Calculated properties

formula  system  method  remark  d_O-Mo [Å]  length of the hydrogen bond accepted from sulfur, measured between H and the acceptor [Å]  z coordinate relative to the highest non-hydrogen atom of the slab without adsorbate [Å]
zinc-blende ZnS(110), with one H2S for each top Zn, a third of them split into SH and H  O atom (bonded to Mo; accepting an H bond from S; one of 2 alike) of intact adsorbed MoO2Cl2, coverage 0.82 per nm²  r2SCAN+rVV10  the surface is metastable, as it has a lower form  1.71  1.87  1.0